We ran r2SCAN+rVV10 on a short-circuited Ru(0001)/ZrO₂(111)/Ru(0001) capacitor with a polar Pca2_1 film (6 cation planes thick, hcp Ru strained to fit the film, abrupt single-domain model, polarization counted from cubic fluorite, with 1/2 O added and 1/2 H added for each outermost cation at its top interface, polarized away from the top interface, at the interface that the polarization points away from) (remark: not checked against measurements) and found that its areal density of O-H bonds is 2.2 per nm², its shortest length of O-H bonds is 1.00 Å and its mean length of O-H bonds is 1.00 Å.